Simulation summary

compound & symmetry & system & method & average nearest-neighbor distance [Å] & separation of the film's two opposite outermost atomic planes [Å] & shortest nearest-neighbor distance [Å] \\
\hline
Sc$_2$CSe & R3m & (11$\bar{2}$0) facet, slab thickness = 5.7 Å & GGA-PBE & 2.204 & 4.390 & 1.989 \\